First-principles data

amorphous Al<sub>2</sub>O<sub>3</sub> film surface with an areal OH density of 7.2/nm², reaction [C4H12NSi]* + Mo(MeCp)(CO)2(NO) → [C4H12NSi]Mo(MeCp)(CO)(NO)* + CO (Mo(MeCp)(CO)2(NO) = dicarbonyl(methylcyclopentadienyl)(nitrosyl)molybdenum) at a full inhibitor layer of bis(dimethylamino)dimethylsilane (bound by SiMe2(NMe2)2 + H* → SiC4H12N* + C2H7N; 1.8 per nm²), less one molecule per cell,, A = 1.11 nm² per cell by HSE06-D3(BJ)//r2SCAN+rVV10 (remark: not checked against measurements; an unconfirmed saddle; one patch of a glass that a learned potential made; the slab has a lower form) -> transition-state energy (relative to the separated reactants) 1.11 eV, activation barrier (from the adsorbed state) 2.21 eV